Computed values

Task: estimate the HSEsol result for the barium molybdenum oxide Ba3Mo2O9 (C2/c, no. 15) (remark: without LO-TO splitting).
Answer: highest zone-center phonon 904 cm⁻¹

Q: What does r2SCAN meta-GGA give for the lithium platinum oxide Li2PtO2 (Immm, no. 71)?
A: The density is 7.66 g/cm³, the energy above competing phases is 27 meV/atom and the cohesive energy is 4.37 eV/atom.

Q: What does linear response in r2SCAN give for the barium gallium germanide Ba3Ga2Ge2 (Immm, no. 71)?
A: The electron-phonon coupling λ is 0.378.

Q: What does r2SCAN, static, by perturbation theory give for P4S5 (P21)?
A: The largest static d for like polarisations is 17.97 pm/V and the powder-averaged static d is 11.40 pm/V.

Task: estimate the r2SCAN+rVV10 result for pyroxene-type BiGaO3.
Answer: magnetic moment 0.00 μB per atom

Q: What does r2SCAN meta-GGA give for the V-Ir-Be compound VIrBe4 (P63mc, no. 186)?
A: The formation energy is -0.52 eV per atom.

Task: estimate the Boltzmann equation in r2SCAN result for BCaGa9O18Zr (P63/m, no. 176).
Answer: share of the lattice thermal conductivity that is tunnelling between modes at 300 K by the Boltzmann equation in r2SCAN 30.12 %, ratio of the best direction's lattice thermal conductivity to the worst's at 300 K by the Boltzmann equation in r2SCAN 1.43, lattice thermal conductivity in its worst direction at 300 K by the Boltzmann equation in r2SCAN 2.59 W/(m K), mean width of the phonons, as a share of their frequency, in r2SCAN at 300 K 2.8 % and mean lattice thermal conductivity in r2SCAN at 300 K 2.96 W/(m K)

Task: estimate the r2SCAN+DMFT at 600 K, paramagnetic, with an assumed rate for phonons result for the copper ruthenium oxide Cu3RuO6 (R-3, no. 148).
Answer: resistivity at 600 K by DMFT 326 μΩ cm and Seebeck coefficient at 600 K by DMFT -22.8 μV/K